Within r2SCAN, an O atom (bonded to 2 In, 1 Ga and 1 Zn; 3.52 Å from the defect) at interstitial H (charge -1; as H on metal; nearest metals In at 1.8 Å, Zn at 2.1 Å, In at 2.8 Å, Ga at 3.1 Å and Zn at 3.3 Å) in non-crystalline InGaZnO4 formed by cooling at 270 kelvin per picosecond (remark: not checked against measurements; a learned potential made the glass; usually not the lowest form at this charge; includes a lasting rearrangement of the glass; without the cell's charged background, about 0.2 eV higher per unit of positive charge; with the core hole its sign may differ) is found to have an O 1s BE shift (initial state only) vs. mean O BE of the defect-free film of 0.18 eV and a defect-induced initial-state shift in the O 1s binding energy of the same atom of -0.02 eV.